Computed values

rev-vdW-DF2 run on monoclinic TaVCdBr6 in Cm, monoclinic finished: formation energy per atom = -0.9 eV per atom
HSE06 hybrid DFT run on monoclinic V2Ti2O7 in C2/m, monoclinic (remark: doubtful: it includes the strain energy of another functional's geometry) finished: formation energy per atom = -3.0 eV per atom
HSE06 hybrid DFT run on orthorhombic W6SeS3 in Amm2, orthorhombic (remark: doubtful: it includes the strain energy of another functional's geometry) finished: formation energy per atom = 0.1 eV per atom
MACE-MPA-0 (machine-learned potential) run on orthorhombic Mn5FeC2 in Pmn21, orthorhombic finished: formation energy per atom = -0.1 eV per atom
PET-OMAD-S (machine-learned potential) run on tetragonal Cs2GeCl4Br2 in I4/mmm, tetragonal finished: formation energy per atom = -1.4 eV per atom
PET-OMat-S (machine-learned potential) run on cubic tungsten mononitride (WN) in Pm-3m, cubic finished: formation energy per atom = -0.4 eV per atom; vs experimental value: WN (phase not stated): formation enthalpy = -24 kJ/mol
r2SCAN+rVV10 run on Nb2Mo3S7Se3 in Cm, sheet, 1 layer (remark: doubtful: it includes the strain energy of another functional's geometry) finished: formation energy per atom = -1.0 eV per atom
DFT (PBEsol) run on tetragonal Zr2InAl in P4/mmm, tetragonal finished: formation energy per atom = -0.4 eV per atom
SevenNet-l3i5 (machine-learned potential) run on tetragonal Cu2PSe4 in I-42m, tetragonal finished: formation energy per atom = -0.1 eV per atom
DFT (PBEsol) run on SrAuSbSe3 in P21/m finished: formation energy per atom = -0.8 eV per atom
r2SCAN meta-GGA run on Nb4Ir4Ga2BiSb in I-4 finished: formation energy per atom = -0.6 eV per atom
rev-vdW-DF2 run on HfPt2S2Se4 in C2/m, sheet, 1 layer finished: formation energy per atom = -0.7 eV per atom
DFT (PBEsol) run on Pt3Sb2 in Ibam finished: formation energy per atom = -0.4 eV per atom
DFT (PBEsol) run on MnSb2 in Pa-3 finished: formation energy per atom = 0.1 eV per atom
rev-vdW-DF2 run on monoclinic CdGeBr4 in C2/m, monoclinic, 2D slab, 1 ML finished: formation energy per atom = -0.9 eV per atom
r2SCAN meta-GGA run on monoclinic Sr2Zr3O8 in C2/m, monoclinic finished: formation energy per atom = -3.6 eV per atom
DFT (PBEsol) run on monoclinic Sn2Ge3STe4 in Cm, monoclinic finished: formation energy per atom = -0.2 eV per atom
PET-OMat-S (machine-learned potential) run on orthorhombic Fe13In2Ga in Amm2, orthorhombic finished: formation energy per atom = 0.1 eV per atom
DFT (PBEsol) run on tetragonal Sr2Sb2Te in I4/mmm, tetragonal finished: formation energy per atom = -1.0 eV per atom
MS-B86bl run on monoclinic CSi7 in C2/m, monoclinic (remark: doubtful: it includes the strain energy of another functional's geometry) finished: formation energy per atom = 1.0 eV per atom
SevenNet-0 (machine-learned potential) run on hexagonal CaZnGe in P63/mmc, hexagonal finished: formation energy per atom = -0.5 eV per atom
rev-vdW-DF2 run on rhombohedral As2SSe2 in R-3m, rhombohedral, 2D slab, 1 ML finished: formation energy per atom = -0.1 eV per atom
SevenNet-0 (machine-learned potential) run on triclinic LaSeO3F in P-1, triclinic finished: formation energy per atom = -2.4 eV per atom
r2SCAN+D3(BJ) run on monoclinic Bi2Sb4STe8 in Cm, monoclinic finished: formation energy per atom = -0.2 eV per atom